Q: What does r²SCAN give for Ta2WVO8 (P2/m)?
A: The net magnetic moment μ is 0.17 Bohr magnetons per atom.

Task: estimate the GGA-PBE result for a (100)-oriented surface of TiNbO4 (I-4m2, #119) (5.9 Å film).
Answer: net magnetic moment μ 0.07 Bohr magnetons per atom

Task: estimate the WC result for rhombohedral vanadium(III) oxide.
Answer: net magnetic moment μ 0.45 Bohr magnetons per atom

Task: estimate the GGA-PBEsol result for Cr2Mo2FeCoB4 (P2/m, #10).
Answer: net magnetic moment μ 0.21 Bohr magnetons per atom